Calculated properties

We ran r²SCAN+rVV10 on the cesium silver tantalum sulfide CsAg2TaS4 (Ama2) and found that its nearest-neighbour Ta–S distance is 2.27 Å, its nearest-neighbour Ag–S distance is 2.50 Å and its nearest-neighbour Cs–S distance is 3.52 Å.
When the bismuth hafnium sulfide Bi2HfS5 (Cmcm) is calculated with r²SCAN + SOC, the Eg (r2SCAN+SOC) is 1.14 eV.
We ran r2SCAN meta-GGA on the strontium platinum phosphide SrPtP2 (P2/m) and found that its 450 nm reflectance is 40 %, its 550 nm reflectance is 40 %, its 633 nm reflectance is 44 % and its 650 nm reflectance is 43 %.
When the cesium nickel hydride Cs3NiH5 (P4/mbm) is calculated with r2SCAN meta-GGA, the avg. Bader charge (Cs) is 0.78 e, the avg. Bader charge (Ni) is 0.21 e and the avg. Bader charge (H) is -0.51 e.
When the cesium copper titanium sulfide Cs2Cu2TiS4 (P42/mcm) is calculated with r²SCAN+rVV10, the energy separation between the two highest valence bands is 0.00 eV.
When the barium magnesium fluoride Ba2MgF6 (I4/mmm) is calculated with r2SCAN meta-GGA, the dE_g/dP is 1.2 meV/GPa, the calculated band gap volume deformation potential is -0.08 eV, the calculated volume deformation potential of the minimum direct band gap is -0.05 eV and the bulk modulus B is 67.0 GPa.
We ran r2SCAN meta-GGA on CaMg3Ga (P21/m) and found that its Ca 3d projected DOS at the Fermi level (states/eV per Ca atom) is 0.56, its Ga 4s projected DOS at the Fermi level (states/eV per Ga atom) is 0.021 and its Ga 4p projected DOS at the Fermi level (states/eV per Ga atom) is 0.66.
We ran r2SCAN meta-GGA on CaAg2C2O6 (R-3) and found that its in-plane (ab) electron effective mass is 0.46 m_e and its me* along c is 1.4 m_e.